First-principles data

trigonal In1 Se3 Si1 (P-31m, No. 162) | r²SCAN+rVV10 | computed isolated monolayer bandgap: 1.95 eV